DFT results

With PBEsol (partly with r²SCAN force constants) + T-matrix and Boltzmann transport, we obtain for the Fe_i defect in β-Si3N4 (RTA at 300 K, 1×10^20 uncharged defects per cm³, each with 2 unpaired electrons) (remark: the same calculation in r2SCAN missed its lab check; leaves out scattering by the defect's spin or reorientation; may not be converged in the phonon mesh; this method makes the pure crystal's conductivity far too high; rough, as an atom is too loosely held to be harmonic) a phonon frequency at 50% cumulative lattice thermal conductivity of 4.5 THz and a phonon mean free path at 50% cumulative thermal conductivity of 180 nm.
With HSE06-D3(BJ)//r²SCAN+rVV10, we obtain for the etch step (*Ge)GeBr3 + HBr(g) → *GeH + GeBr4(g) (HBr breaking the last Ge-Ge back bond; once the site has reacted with 2 Br2) on germanium (100) surface in the 2×1 reconstruction with one bromine atom at each end of every dimer (periodic slab with a lateral area of 1.28 nm²) (remark: includes the strain of a crowded layer; its k-points omit Γ, so the gap may be too wide; may include the relief of strain in an etched pit; other bonds change too) a calculated E_g (thin slab with surface states, after the step, any gaseous product desorbed) of 1.77 eV, a slab HOMO energy vs. vacuum after reaction, with any gas-phase product removed of -6.36 eV and a slab LUMO energy vs. vacuum after reaction, with any gas-phase product removed of -4.59 eV.
With RPBE//r²SCAN+rVV10, we obtain for the ligand transfer F* + SiBr(CH3)3 → Br* + SiF(CH3)3, which hands Br to a top Ga atom (originally bonded to 3 F and 2 O) on fluorinated β-Ga2O3(010) with 11.6×10¹⁴ F/cm² (lateral cell area of 1.37 nm²) (remark: not checked against measurements; the surface is metastable, as it has a lower form) an E(most strongly bound state found) − E(separated reactants) of -0.66 eV.
With rev-vdW-DF2 with HSE06 band edges, we obtain for Ce on Ti's site in cubic SrTiO3 (Pm-3m) (with the pure elements as reservoirs) (remark: not checked against measurements) a defect formation energy E^f for a mid-gap Fermi level of 1.83 eV and a defect charge state q (E_F at midgap) of 0.00 e.
With r²SCAN-D4/SMD//B3LYP-D4, we obtain for the hydrolytic cleavage of Si(CH3)F2-OSiH3 (model cluster for low-k SiOCH) at its Si–O bond with the aid of H3PO4 in aqueous medium (3 additional explicit H₂O, etchant at 1 mol L⁻¹, associative reaction path) (remark: this method missed its lab check; in ωB97M-V/SMD it lies below a neighboring minimum, so is no barrier from that side) a Gibbs energy ΔG of transition state 2 (transfer of hydrogen) relative to the infinitely separated reactants at 25 °C of 48.6 kJ mol⁻¹.
With LC-ωPBE-D3(BJ)/SMD//B3LYP-D4, we obtain for the breaking of the Si-C bond by H2O attack on Si(CH3)(OH)2-CH3 (a molecular model of low-k organosilicate) in aqueous media (competing direct path, no adduct formed, not the lowest path found, 3 extra explicit waters, pure water) (remark: this method missed its lab check) an activation free energy at 25 °C (largest rise from the reactants or any earlier minimum) of 220.4 kJ mol⁻¹.
Calculations on Ga on Ta's site in amorphous TaB2 (mean over sites) with RPBE on r²SCAN geometries (remark: not checked against measurements; a learned potential made the glass) yield a site-substitution energy against elemental bulk Ga and Ta of 2.74 eV.
Calculations on TiO2 in the rutile structure with Y on 2 of the Ti sites and 1 O site left vacant in 8 formula units ((110) film commensurately strained to a MoO2 substrate, minimum-energy configuration among those examined, P1, ideal rutile axes ordered a ≤ b) with r²SCAN+rVV10 (remark: this method missed its lab check; the rutile cell is partly reconstructed; functionals give different space groups; for one orientation of the dopants; the film keeps a shear from its dopants' order; r2SCAN+rVV10 missed a lab check of how strain shifts anatase's soft mode; undoped rutile TiO2 comes out much too soft) yield a soft-mode wavenumber along c of 368 1/cm and a soft-mode share of the a-axis lattice permittivity of 0.10.